Computed values

tetragonal ScMo2Al4 intermetallic (I4/mmm, no. 139), neutral interstitial C atom (C_i), 28-atom cell, μi = μi(pure element); r²SCAN; formation energy 1.30 eV
NaAlPO4F (C2/c), neutral F vacancy, 48-atom cell, from the pure elements; r2SCAN+rVV10; formation energy 7.13 eV
monoclinic hafnium zirconium chromium nitride (HfZr2Cr2N5) (C2/m, no. 12), neutral vacancy on the Zr sublattice (V_Zr), 30-atom cell, μi = μi(pure element); GGA-PBEsol; formation energy 3.12 eV
MgHfZr6 (P4/mmm), neutral Zr-on-Hf antisite, 32-atom cell, from the pure elements; r²SCAN; formation energy 0.02 eV
tetragonal Y4Rh3Pd intermetallic (P4/mmm, no. 123), neutral vacancy on the Pd sublattice (V_Pd), 32-atom cell, μi = μi(pure element); r²SCAN; formation energy 1.75 eV
hexagonal scandium hafnium boride (Sc2HfB6) (P6/mmm, no. 191), neutral native B interstitial (B_i), 27-atom cell, μi = μi(pure element); r2SCAN+SOC (remark: doubtful: it includes the strain energy of another functional's geometry); formation energy 4.22 eV
rhombohedral ordered Mg0.5Zn0.5Se0.5Te0.5 (R3m, no. 160), neutral vacancy on the Te sublattice (V_Te), 28-atom cell, μi = μi(pure element); PET-OMat-S (machine-learned potential); formation energy 2.47 eV
rhombohedral Na5H4F (R-3m, no. 166), neutral vacancy on the Na sublattice (V_Na) (site 3 of 3), 30-atom cell, μi = μi(pure element); HSE (remark: doubtful: it includes the strain energy of another functional's geometry); formation energy 3.64 eV
monoclinic Zr5C4N (C2/m, no. 12), neutral vacancy on the Zr sublattice (V_Zr) (site 1 of 3), 30-atom cell, μi = μi(pure element); LDA (remark: doubtful: it includes the strain energy of another functional's geometry); formation energy 9.91 eV
orthorhombic ordered MoS1.5Se0.5 (Pmc21, no. 26), neutral vacancy on the S sublattice (V_S) (site 2 of 3), 24-atom cell, μi = μi(pure element); r2SCAN+D3(BJ); formation energy 3.43 eV
monoclinic titanium tin tantalum selenide (TiSn2TaSe8) (C2/m, no. 12), neutral Sn on the Se site (Sn_Se) (site 3 of 4), 24-atom cell, μi = μi(pure element); rVV10; formation energy 0.71 eV
tetragonal platinum palladium arsenide (PtPd5As) (P4/mmm, no. 123), neutral As on the Pd site (As_Pd) (12-fold site), 28-atom cell, μi = μi(pure element); r²SCAN; formation energy 0.15 eV
trigonal Sc6PtBi2 intermetallic (P31m, no. 157), neutral native Pt interstitial (Pt_i), 27-atom cell, μi = μi(pure element); HSE (remark: doubtful: it includes the strain energy of another functional's geometry); formation energy -1.01 eV
tetragonal sodium lithium tantalum sulfide (Na2LiTaS4) (P-42m, no. 111), neutral vacancy on the Li sublattice (V_Li), 32-atom cell, μi = μi(pure element); GGA-PBEsol; formation energy 3.82 eV
monoclinic strontium gold antimonide (Sr2Au2Sb) (C2/m, no. 12), neutral Sb on the Au site (Sb_Au), 30-atom cell, μi = μi(pure element); PET-OMAD-S (machine-learned potential); formation energy -0.01 eV
orthorhombic strontium lead telluride (Sr3PbTe4) (Pmmm, no. 47), neutral vacancy on the Pb sublattice (V_Pb), 32-atom cell, μi = μi(pure element); HSE (remark: doubtful: it includes the strain energy of another functional's geometry); formation energy 3.17 eV
monoclinic RuIr intermetallic (Cm, no. 8), neutral vacancy on the Ir sublattice (V_Ir) (site 4 of 5), 30-atom host supercell, Ir-rich regime; BEEF-vdW (remark: doubtful: it includes the strain energy of another functional's geometry); formation energy 2.10 eV
tetragonal ordered ZnS0.25Se0.5Te0.25 (I-4, no. 82), neutral Zn on the S site (Zn_S), 32-atom cell, μi = μi(pure element); SCAN+rVV10 (remark: doubtful: it includes the strain energy of another functional's geometry); formation energy 4.71 eV
La3MnGaSe7 (P63), neutral He interstitial, 24-atom cell, from the pure elements; HSE (remark: not the ground state; doubtful: it includes the strain energy of another functional's geometry); formation energy 0.90 eV
V12Al3Ge (Pmmm), neutral V-on-Al antisite (site 2 of 2), 32-atom cell, from the pure elements; r2SCAN+SOC; formation energy 0.35 eV
trigonal barium rhodium bismuth oxide (Ba3Rh2BiO9) (P-3m1, no. 164), neutral interstitial C atom (C_i), 30-atom cell, μi = μi(pure element); GGA-PBEsol; formation energy -0.75 eV
hexagonal zirconium ruthenium phosphide (ZrRu6P4) (P-6m2, no. 187), neutral vacancy on the Ru sublattice (V_Ru) (4-fold site), 33-atom cell, μi = μi(pure element); MACE-MPA-0 (machine-learned potential); formation energy 1.19 eV
monoclinic CuSO3 (C2/m, no. 12), neutral native Cu interstitial (Cu_i), 30-atom cell, μi = μi(pure element); rVV10; formation energy 0.65 eV
monoclinic Mg3GeSi4N8 (C2, no. 5), neutral vacancy on the Si sublattice (V_Si) (site 1 of 3), 32-atom cell, μi = μi(pure element); r2SCAN+rVV10 (remark: doubtful: it includes the strain energy of another functional's geometry); formation energy 4.89 eV